Computed values

In-Ga-Zn oxide (amorphous, 1:3:6 metal atomic ratio), Zn atom (bonded to 4 O; 2.83 Å from the defect) at interstitial H (charge -1; as a hydroxyl; nearest metals Zn at 2.2 Å, Zn at 2.4 Å, Ga at 2.4 Å, Zn at 2.7 Å and Zn at 2.8 Å) by HSE06 on r²SCAN geometries (remark: such values missed their lab check; a learned potential made the glass; metals trap two of the electrons, and in HSE06 such forms are almost never as stable as charge +1; includes a lasting rearrangement of the glass) -> ⁶⁷Zn NQCC (C_Q) 34.2 MHz
aqueous hydrolysis of the silicon–nitrogen bond by H2O in silicon nitride modeled as the SiF3-N(SiH3)2 cluster, no added explicit water, 1 mol L⁻¹ etchant, associative reaction path by r²SCAN-D4/SMD//B3LYP-D4 (remark: this method missed its lab check; the change with temperature is unreliable; ωB97M-V's Si-N barriers are far below those from measured etch rates) -> log10 of the per-bond transition state theory rate in s⁻¹ at 80 °C in pure H2O -3.2, log10 of the per-bond transition state theory rate in s⁻¹ at 160 °C in pure H2O -1.2
reaction Ir(MeCp)(chd)* → Ir(MeCp)* + chd* on Ir(211) precovered with 1.6 (MeCp) per nm², 1.82 nm² cell, chd: 1,3-cyclohexadiene by harmonic transition-state theory on RPBE//rev-vdW-DF2 (remark: may be too fast, as any rise to the separated fragments isn't counted) -> decadic logarithm of the reactive sticking coefficient at 300 °C in the absence of blocking by the layer -25.5
bare (111)-oriented gold surface, ordered monolayer of the carboxylic acid C7HF5O2 (R-COOH → RCOO* + ½ H2, R = pentafluorophenyl), coverage 2.75 molecules nm⁻², 1 per surface cell by optB88-vdW on rev-vdW-DF2 geometries (remark: this kind of calculation missed its lab check; such changes were mostly too negative; noisy by about 0.05 eV; without the herringbone reconstruction) -> WF shift vs. uncoated substrate 0.61 eV
ferroelectric orthorhombic hafnia, Sc_Hf–H_i center, charge -1, spin 1/2, about C1 symmetry, nucleus: O with 1 H at 1.03 Å, 1 Sc at 2.14 Å and 2 Hf at 2.18 to 2.30 Å, 1.03 Å from the atom with the most spin by r²SCAN on HSE06 geometries (remark: this charge is never the stable one; the electron may be partly the host's own) -> CQ(¹⁷O) -5.86 MHz, N↑ − N↓ in the atom's Voronoi cell 0.094 electrons
a shorted capacitor of polar (Pca21) ZrO2 (001) between W(110) electrodes, 8 cation planes thick, bcc W strained to fit the film, abrupt single-domain model, polarization counted from cubic fluorite, with 1/2 O added and 1/2 H added for each outermost cation at its top interface, polarized away from the top interface by r²SCAN+rVV10 (remark: not checked against measurements) -> Pz(film center)/Pz(bulk) 109 %
gas-phase protolysis MoH2Cp2 + HN(CH3)2 → MoH(N(CH3)2)Cp2 + H2 by transition-state theory with Eckart tunneling on PBE0-D3(BJ)//ωB97X-D3(BJ) (remark: the same calculation in ωB97M-V missed its lab check on rates) -> log10 k_HPL at 100 °C (k in cm³/molecule/s) -53.3, log10 k_HPL at 200 °C (k in cm³/molecule/s) -45.2, log10 k_HPL at 300 °C (k in cm³/molecule/s) -39.8, log10 k_HPL at 400 °C (k in cm³/molecule/s) -36.0
HF2⁻-mediated Si–Ge bond breaking with NH4⁺ participation in the SiGe model compound SiH(OH)2-GeH3 in water, associative mechanism, 3 additional explicit waters, preformed etchant complex at 1 mol/L by PBE0-D3(BJ)/SMD//B3LYP-D4 (remark: this method missed its lab check; ωB97M-V's barriers for Ge and SiGe are far above those from measured etch rates) -> free energy of activation ΔG_act (25 °C, max. rise from reactants or any prior minimum) 51.8 kJ mol⁻¹, log10 of the pseudo-first-order Eyring rate constant per bond in s⁻¹ at 25 °C and 1 mol/L preassociated etchant 3.7
AlN(10-10) with 1 ML OH atop surface Al and 1 ML H atop surface N (one per site), band of the O-H stretch of hydrogen-bonded OH bonded to Al (one mode per cell) at the reacting site after the step O-H* + SiMe3(NMe2) → O-SiMe3* + HNMe2, 0.9 nm² surface cell by r²SCAN+rVV10 (remark: the product may have lower forms) -> band position (harmonic approximation) 3690 1/cm, ω_harm (D in place of H) 2687 1/cm
aqueous [Ru(NH3)5(H2O)2]⁴⁺, capped trigonal prismatic, singlet by B3LYP-D4/C-PCM with no outer waters -> minimum Ru–NH3 distance 2.088 angstrom, d_max(Ru–NH3) 2.135 angstrom, d_min(Ru–OH2) 2.076 angstrom, largest Ru–Ow bond distance 2.141 angstrom
zinc-blende aluminum arsenide, Cu_Al, global-minimum configuration found for each charge state by DFT (r2SCAN) (remark: the spin is unsure; not checked against measurements) -> lowest eigenvalue of the elastic dipole tensor in charge state 0 (positive for lattice expansion) -4.3 eV, second-largest principal component of the elastic dipole tensor for charge state 0 (positive if the defect expands the lattice) -3.5 eV, elastic dipole tensor, max. principal value (q = 0, > 0 for expansion) 2.1 eV
the second intermediate in the aqueous cleavage of the Si-Si bond of Si(OH)3-SiH2F (a cluster model of silicon) by HF, 3 further explicit waters, etchant at 1 mol/L, associative path; at this point: with the bond broken and a new group on the center by ωB97M-V/SMD//B3LYP-D4 -> intrinsic atomic orbital (IAO) charge on the Si center 2.00 e, net atomic charge of the leaving Si from IAO population analysis 0.28 e, WBI of the newly formed Si–F bond 0.62
a-Ga-Zn-O (cation ratio Ga:Zn = 1:5), O atom (bonded to 1 Ga and 3 Zn; 3.21 Å from the defect) at an O vacancy holding one H (charge +1; as H on metal; the missing O was bonded to 1 Ga and 3 Zn; nearest metals Zn at 1.9 Å, Ga at 2.0 Å, Zn at 2.0 Å, Zn at 2.4 Å and Zn at 3.1 Å) by HSE06 on r²SCAN geometries (remark: such values missed their lab check; a learned potential made the glass; the sign means little, as η is near 1) -> nuclear quadrupole coupling constant C_Q of ¹⁷O 1.78 MHz
I/ZrN(100) with 1.2 I atoms nm⁻² adsorbed on the originally clean surface, reaction 1/2 I2(g) → I(surface), 0.84 nm² supercell by r²SCAN+rVV10 (remark: not checked against measurements) -> average reaction energy from zero to this coverage -2.82 eV
CH4* → CH3* + H* on the Mo/Si-terminated (110) surface of tetragonal MoSi2 by RPBE//rev-vdW-DF2 -> ETS − E(gas-phase reactant) 1.20 eV
rutile tin dioxide [P4_2/mnm, #136], Cr_Sn, spin magnetic moments of 2 and 1 μB in charge states +2 and +1, respectively by HSE06 + one-dimensional multiphonon theory (remark: the spin is unsure; from an extrapolated curve; other routes probably dominate; such values missed their lab check badly, and real capture can be far faster) -> electron capture cross-section σn at 300 K via direct multiphonon emission, defect charge q = +2 before capture 3.5e-22 cm², electron capture cross-section σn at 150 K via direct multiphonon emission, defect charge q = +2 before capture 4.1e-23 cm², electron capture cross-section σn at 450 K via direct multiphonon emission, defect charge q = +2 before capture 2.3e-21 cm², Cn (300 K, direct multiphonon capture, defect charge q = +2 before capture) 8.7e-15 cm³/s, apparent activation energy for thermally activated electron capture, from σn(T) near 300 K, capture at charge +2 0.11 eV
reaction Ru(CH2CHCHCH2)(PhEt)* → Ru(PhEt)* + CH2CHCHCH2* on Ru(10-15) precovered with 5.9 NH per nm², 1.69 nm² cell, PhEt: ethylbenzene by harmonic transition-state theory on RPBE//rev-vdW-DF2 (remark: the layer rearranges into a higher form than its reference, and a lower one may exist; the search may have missed a lower arrangement of the layer; may be too fast, as any rise to the separated fragments isn't counted) -> decadic logarithm of the reactive sticking coefficient at 300 °C in the absence of blocking by the layer -11.1
V_Se with an added O in the near-interface region of amorphous Al2O3 on a WSe2 monolayer, defect depth 1.6 Å from interface 1, host monolayer WSe2 by HSE06+D3(BJ) (remark: one site in one model; includes a wider rearrangement of the stack; not checked against measurements) -> binding energy Eb referenced to an isolated O atom, positive for a bound state, with the defect charge unchanged at 0 7.25 eV, binding energy Eb referenced to an isolated O atom, positive for a bound state, with the defect charge unchanged at -1 6.61 eV, Eb relative to an isolated O atom (positive if bound), EF at the valence-band maximum of monolayer WSe2 7.25 eV, Eb (>0 bound, free O atom reference) at midgap EF in ML WSe2 7.25 eV
C diffusion along the symmetrical [1-10] tilt boundary (Σ = 3, (112) boundary plane) in face-centred cubic Cu by RPBE (remark: the same calculation in r2SCAN missed its lab check) -> E(substitutional C) − E(most stable C state there) 0.78 eV, relative energy of interstitial C, referenced to the most stable C state there 0.00 eV
B4 zinc oxide, Cu_Zn–S_O center, charge +2, spin 1/2, about C1 symmetry, nucleus: O with 1 S at 1.65 Å and 2 Zn at 2.06 to 2.07 Å, 2.7 Å from the atom with the most spin by DD-PBE0 on HSE06 geometries -> ¹⁷O isotropic hyperfine coupling constant 0.66 MHz, A_dip(¹⁷O) (A∥ = A_iso + 2A_dip) -4.26 MHz, CQ(¹⁷O) -12.0 MHz, N↑ − N↓ in the atom's Voronoi cell 0.017 electrons
NbBr5 on the Si-terminated (10-12) surface of NbSi2 precovered with 5.2 I/nm², supercell area of 1.53 nm² by r²SCAN+rVV10//rev-vdW-DF2 (remark: the same calculation in rev-vdW-DF2 missed its lab check on clean surfaces; an adsorbed state may be short-lived; it may split as it lands; it binds differently on the clean surface) -> adsorption energy penalty vs. the clean surface (positive = weaker binding) 1.97 eV
reaction Ru(tmm)(CO)3* → Ru(CH2C(CH)CH2)(CO)3* + H* on Al-terminated RuAl(100) precovered with 14.9 Al per nm², 1.61 nm² cell, tmm: trimethylenemethane by harmonic transition-state theory on r²SCAN+rVV10//rev-vdW-DF2 (remark: the same calculation in rev-vdW-DF2 missed its lab check on clean surfaces' barriers; the surface itself rearranges; the layer is metastable; a lower path, on which other bonds change too, may exist; may be too fast, as any rise to the separated fragments isn't counted) -> log10 of the reactive sticking coefficient at 300 °C -1.6
(101) surface of α-cristobalite SiO2 with 4.9 Q³ silanols/nm², band of the O-H stretch of OH bonded to Mg and Si (one mode per cell) at the reacting site after the step O-SiMe3* + MgCp2 → O-Mg(C5H5)* + Si(C5H5)Me3 (earlier: SiMe3(NMe2) binds at O-H and loses NMe2 as HNMe2), 1.6 nm² surface cell by rev-vdW-DF2 (remark: the product may have lower forms) -> average length of the stretching bonds 0.976 angstrom
β-Ga2O3 [C2/m], F on O's site next to a vacancy of Ga, on the Ga site with 4 O neighbours at a mean 1.84 Å and the O site with 3 Ga neighbours at a mean 1.91 Å, net spin 1 μB at charge -1 and 0 μB at charge -2, in a metastable form at charge -2 by hybrid DFT (HSE06) -> (1−/2−) level relative to the valence band maximum 2.23 eV, (1−/2−) level's depth below the conduction band minimum 1.98 eV
hexagonal gallium nitride, P_N–Sc_Ga center, spin magnetic moments of 1 and 0 μB in charge states +1 and 0, respectively by hybrid DFT (HSE06) (remark: the pair isn't bound at some charges) -> configuration coordinate displacement ΔQ for the +1/0 transition 1.56 amu^½ Å, maximum ionic displacement between the +1 and 0 charge states 0.10 angstrom
Cl-terminated Ge(100)-(2×1) (one Cl per dimer atom), surface Ge atom (bonded to 3 Ge, and to N of the adsorbate; 1.8 Å below the adsorbate-free surface's top heavy atom) beside reacted Hf(NMe2)4 (turned into C8H24ClHfN4 (with Cl from the slab, on Ge)), surface concentration Γ = 0.78 nm⁻² by r²SCAN on r²SCAN+rVV10 geometries (remark: other products may be lower) -> net Bader charge of the germanium atom in the ground state 0.59 e
HI* → H* + I*, NiAl(110), Al/Ni-terminated, 7.5 I·nm⁻² pre-adsorbed, supercell area of 0.94 nm² by r²SCAN+rVV10//rev-vdW-DF2 (remark: the same calculation in rev-vdW-DF2 missed its lab check on clean surfaces' barriers; the layer rearranges into a higher form than its reference, and a lower one may exist; the barrier may be too high, as the path starts above the reactants' lowest state) -> reverse activation barrier from the separately adsorbed products 0.89 eV
bare TiN(100), surface Ti atom (bonded to 5 N, and to Cl and Ti of the adsorbate; level with the adsorbate-free surface's top heavy atom) beside the adsorbed product of the step TiCl4 → TiCl3* + Cl*, coverage 0.86 per nm² by RPBE ΔSCF on r²SCAN+rVV10 geometries (remark: its lab check passed, but had no case like this; not fully relaxed in its magnetic state; its calibration, in a metal, may not carry over; the product may have lower forms) -> BE(Ti 2p3/2) relative to the Fermi edge with single-line experimental calibration 454.67 eV
monoclinic zirconium dioxide, Pd_Zr, spin magnetic moments of 0 and 1 μB in charge states -2 and -3, respectively by HISS (remark: such barriers missed their lab check, and real ones can be far lower) -> classical activation energy for electron capture at charge -2, from the CC diagram 0.00 eV, Marcus barrier for electron capture in charge state -2 0.00 eV
β-silicon nitride [P6_3/m, #176], C_Si–Hf_Si center, spin magnetic moments of 0 and 1 μB in charge states -2 and -3, respectively by HSE06 + one-dimensional multiphonon theory (remark: it has rearranged away from the named sites; the repulsion is overstated; such values missed their lab check badly, and real capture can be far faster) -> electron capture cross-section σn at 300 K via direct multiphonon emission, defect charge q = -2 before capture 4.8e-20 cm², electron capture cross-section σn at 150 K via direct multiphonon emission, defect charge q = -2 before capture 1.5e-21 cm², electron capture cross-section σn at 450 K via direct multiphonon emission, defect charge q = -2 before capture 2.5e-19 cm², Cn (300 K, direct multiphonon capture, defect charge q = -2 before capture) 6.7e-13 cm³/s, apparent activation energy for thermally activated electron capture, from σn(T) near 300 K, capture at charge -2 0.11 eV
a-Ga-Zn-O (cation ratio Ga:Zn = 1:1), Ga atom (bonded to 4 O; 3.62 Å from the defect) at an O vacancy (charge +2; the missing O was bonded to 1 Ga and 2 Zn; nearest metals Zn at 2.5 Å, Zn at 2.5 Å, Ga at 2.8 Å, Ga at 3.1 Å and Ga at 3.4 Å) by HSE06 on r²SCAN geometries (remark: such values missed their lab check; a learned potential made the glass; includes a lasting rearrangement of the glass) -> C_Q(⁷¹Ga) -15.6 MHz
MgZnO2 (Pmc21) with Mo on 12.5% of the Zn sites (2.6×10²¹ cm⁻³), ordered alloy, periodic array of neutral dopants, at the undoped r2SCAN lattice, site symmetry m by DFT (r2SCAN) (remark: not checked against measurements; the host is distorted throughout the cell; another form is close in energy, and other methods may prefer it) -> mean Mo nearest-neighbour bond length 2.021 angstrom, shortest nearest-neighbour bond length at the molybdenum atom 1.896 angstrom, longest first-neighbour distance around the molybdenum atom 2.197 angstrom, Mo displacement from the substitutional site 0.31 angstrom, total moment μ_tot per dopant 2 μ_B, mean NN distance dNN of the replaced atom (undoped host) 1.982 angstrom